Simulation summary

compound & space group & theory & E_f [eV per atom] \\
\hline
Zn₂MgS₃ & Cmc2₁ & r2SCAN+rVV10 & -1.19 \\
SnAuLi₂ & F4̄3m & DFT (r2SCAN) & -0.55 \\
ordered MgSe₀.₅S₀.₅ & P4̄m2 & r2SCAN+rVV10 & -1.54 \\
Ag4(SO4)Te & P213 & DFT (r2SCAN) & -0.75 \\
PdMgTe & F4̄3m & r2SCAN+rVV10 & -0.73 \\
NbLi₅O₅ & C2/m & r2SCANh & -2.46 \\
V₂Zn₃O₈ & C2/m & r2SCAN+U & -2.08 \\
Ag2GeTe2Se & Cmc21 & DFT (r2SCAN) & -0.12 \\
Sr2Pd3Sn5 & Ibam & DFT (r2SCAN) & -0.68 \\
AlCo₂Nd₂ & Immm & DFT-PBEsol & -0.24 \\
Ti₂Mg₃O₇ & Cmc2₁ & hybrid DFT (HSE06) & -2.98 \\
Ga₈Sr₃ & Immm & DFT (r2SCAN) & -0.54 \\